an Ag(111)/Fe2P-type Pd2Si(10−11) stack was studied in r2SCAN+rVV10, where its reversible work per unit area to separate the interface into two free surfaces equals 2.06 J/m2, its work of adhesion (capped at twice the metal surface energy) equals 2.06 J/m2, its Young contact angle θY equals 48 ° and its equilibrium interface separation deq equals 1.94 Å.